Computed values

| compound | space group | system | functional | result |
|---|---|---|---|---|
| TiVZn6 | P4/mmm, #123 | [110] axis strained uniaxially by +0.5% | PBE | lattice constant a 3.886 Å; lattice constant c 7.708 Å; density 7.007 g/cm³; mean distance to the nearest neighbour 2.714 Å; shortest distance from V to its first shell of neighbours 2.705 Å; longest distance from V to its first shell of neighbours 2.754 Å |
| Sc2GeTe4 | R3m | +4.5% shear strain between [1-100] and [0001] | LDA | calculated band gap 0.00 eV |